When Ga substituting for Si in Rh5Ge2Si (Pbam) (1 in 4) is calculated with r2SCAN, the DOS near EF (about ±0.4 eV) is 0.508 states/eV per atom.
We ran MACE-MPA-0 (machine-learned potential) on a neutral La vacancy in LaMnSi (P4/nmm) (24-atom cell, from the pure elements) and found that its energy of formation is 2.38 eV.
When the Ni(Ir) defect in monoclinic Ti-Ir-Au compound TiIrAu (No. 12) (1 out of 12) is calculated with r2SCAN, the DOS near EF (about ±0.4 eV) is 0.555 states/eV per atom.
We ran HSE06 on the monoclinic barium tin telluride BaSn2Te3(100) surface (No. 15) (d_slab = 14.0 Å) and found that its mean nearest-neighbour distance is 2.996 Å, its separation of the film's two opposite outermost atomic planes is 12.43 Å and its shortest interatomic distance is 2.749 Å.